According to transition-state theory on optB88-vdW//r2SCAN+rVV10, the reaction MoO2Cl2 → MoO2Cl* + Cl* at a full inhibitor layer of trimethoxy(propyl)silane (bound by Si(nPr)(OMe)3 → SiC5H13O2* + CH2O* + ½ H2; 2.0 per nm²), less one molecule per cell, on bare W(110) (1.48 nm² cell, gas at 10 Pa) (remark: not checked against measurements; a higher saddle may lie on the way; from a constrained structure, not a true saddle; the reference layer relaxed to a lower form; with estimated vibrations) has a log10 kr (reverse reaction, kr in s⁻¹) at 400 °C of 10.4 and a log10 of the reactive uptake coefficient at 400 °C of 0.0.

At the transition-state theory on rev-vdW-DF2//r2SCAN+rVV10 level, the reaction MoCl5 → MoCl5* (between the inhibitors) at a full inhibitor layer of butanal (bound by butanal → C4H7O* + ½ H2; 5.9 per nm²) on bare Mo(110) (1.54 nm² cell, gas at 10 Pa) (remark: not checked against measurements; each molecule is taken to wait as the bound ion; from a constrained structure, not a true saddle; the inhibitors move aside, over an unknown barrier; the top may be a constrained point on the way into the layer; with estimated vibrations) shows a log10 kr (reverse reaction, kr in s⁻¹) at 400 °C of 3.7.

According to transition-state theory on optB88-vdW//r2SCAN+rVV10, the reaction O-H* + Ru(EtCp)2 → O-Ru(EtCp)* + EtCpH (Ru(EtCp)2 = bis(ethylcyclopentadienyl)ruthenium) at a full inhibitor layer of acetic acid (bound by AcOH + OH* → C2H3O2* + H2O; 6.7 per nm²), less one molecule per cell, on amorphous HfO2 with 6.7 OH per nm² (1.19 nm² cell, gas at 10 Pa) (remark: not checked against measurements; a surface atom is drawn up, over an unknown barrier; an unconfirmed saddle; one patch of a glass that a learned potential made; other bonds change too; with estimated vibrations) has a log10 kr (reverse reaction, kr in s⁻¹) at 250 °C of 7.9.

At the transition-state theory on r2SCAN+rVV10 level, the reaction RuCp2 → C10H9Ru* + H* (by C-H scission, on the surface's metal atoms; RuCp2 = bis(cyclopentadienyl)ruthenium) at a full inhibitor layer of 3-hexyne (bound by hexyne → C6H9* + ½ H2; 2.8 per nm²) on pristine TiN(100) (1.78 nm² slab cell, gas phase at 10 Pa) (remark: not checked against measurements; a higher saddle may lie on the way; an unconfirmed saddle; with estimated vibrations) shows a log10 kr (reverse reaction, kr in s⁻¹) at 250 °C of 5.1 and a log10 of the reactive uptake coefficient at 250 °C of -24.5.

According to transition-state theory on HSE06-D3(BJ)//r2SCAN+rVV10, the reaction N-H* + Hf(MeCp)2Me2 → N-Hf(MeCp)2Me* + CH4 (Hf(MeCp)2Me2 = dimethylbis(methylcyclopentadienyl)hafnium) at a full inhibitor layer of acetylacetone (enol) (bound by Hacac + NH2* → C5H7O2* + NH3; 3.4 per nm²), less one molecule per cell, on amorphous Si3N4 surface with 4.3 NH2 nm⁻² and 4.3 NH nm⁻² (1.16 nm² slab cell, gas phase at 10 Pa) (remark: not checked against measurements; a spectator ligand has slipped on or left its metal; its edge-sharing tetrahedra may be unusually reactive; one patch of a glass that a learned potential made; the slab has a lower form; with estimated vibrations) has a log10 kr (reverse reaction, kr in s⁻¹) at 250 °C of 5.5.

At the transition-state theory on HSE06-D3(BJ)//r2SCAN+rVV10 level, the reaction MoO2Cl2 → MoO2Cl* + Cl* at a full inhibitor layer of aniline (bound by aniline → aniline*; 0.9 per nm²) on non-crystalline Al2O3 with an areal fluorine density of 7.2 atoms nm⁻² (1.11 nm² slab cell, gas phase at 10 Pa) (remark: not checked against measurements; from a constrained structure, not a true saddle; in the adsorbed product the ligand only bridges to the surface; one patch of a glass that a learned potential made; the constraint may raise the top; the slab has a lower form; with estimated vibrations) shows a log10 kr (reverse reaction, kr in s⁻¹) at 400 °C of 11.1.

According to transition-state theory on optB88-vdW//r2SCAN+rVV10, the reaction [C4H9O3P]H* + HfI4 → [C4H9O3P]HfI3* + HI at a full inhibitor layer of butylphosphonic acid (bound by BuPO3H2 + OH* → PC4H10O3* + H2O; 3.4 per nm²) on a-SiO2 with an OH site density of 4.1 sites/nm² (1.45 nm² slab cell, gas phase at 10 Pa) (remark: not checked against measurements; a chelated product may be lower; one patch of a glass that a learned potential made; the slab has a lower form; with estimated vibrations) has a log10 kr (reverse reaction, kr in s⁻¹) at 250 °C of 10.4, a kB T² d ln k_des/dT for the gaseous product at 250 °C of 0.68 eV and a base-10 logarithm of the product desorption rate constant in s⁻¹ at 250 °C of 9.6.

At the transition-state theory on optB88-vdW//r2SCAN+rVV10 level, the reaction C4H11OSi* + H2O → SiMe3(OMe) + OH* at a full inhibitor layer of methoxytrimethylsilane (bound by SiMe3(OMe) → SiC4H11O* + ½ H2; 2.5 per nm²) on clean (0001) surface of ruthenium (1.57 nm² slab cell, gas phase at 10 Pa) (remark: r2SCAN+rVV10 missed its lab check on layers' densities and losses; some of the layer's molecules broke further as it was packed) shows a log10 kr (reverse reaction, kr in s⁻¹) at 250 °C of 5.9, a kB T² d ln k_des/dT for the gaseous product at 250 °C of 0.80 eV, a base-10 logarithm of the product desorption rate constant in s⁻¹ at 250 °C of 10.7 and a log10 of the reactive uptake coefficient at 250 °C of -6.2.

According to transition-state theory on r2SCAN+rVV10, the reaction MoCl5 → MoCl4* + Cl* at a full inhibitor layer of 3-hexyne (bound by hexyne → C6H9* + ½ H2; 2.7 per nm²) on clean (111) surface of copper (1.48 nm² slab cell, gas phase at 10 Pa) (remark: not checked against measurements; from a constrained structure, not a true saddle; the inhibitors move aside, over an unknown barrier; with estimated vibrations) has a log10 kr (reverse reaction, kr in s⁻¹) at 400 °C of 12.1 and a log10 of the forward turnover frequency in s⁻¹ at 400 °C, neglecting the reverse reaction of 4.1.